When substitutional Ga solute on the Ti site at the (0001) deformation fault (I2) in Ti (space group P6₃/mmc, No. 194) is calculated with r2SCAN (remark: this method probably overstates the magnetism), the nearest-neighbour distance of Ga at the site closest to the fault plane is 2.866 Å, the Ga nearest-neighbour distance far from the fault plane is 2.836 Å and the relaxation volume far from the fault is -3.8 Å^3.

When an extra Ga atom in densified amorphous SiO2 (charge +3, mean over cells' lowest sites) is calculated with r2SCAN (remark: this method missed its lab check; the glass is a bond-switching model), the shortest interatomic distance from Ga is 1.79 Å.